When ordered Sc0.5In0.5N [P-4m2, No. 115] is calculated with rSCAN, the energy of formation is -0.99 eV per atom.
When AgLiAl2Se4 [I-4, No. 82] is calculated with MACE-MPA-0 (machine-learned potential), the energy of formation is -0.86 eV per atom.
When LaGaSe2 [Pmc21, No. 26] is calculated with DFT-LDA, the energy of formation is -1.42 eV per atom.
When W6MoRh [Cmmm, No. 65] is calculated with r2SCAN meta-GGA, the energy of formation is 0.11 eV per atom.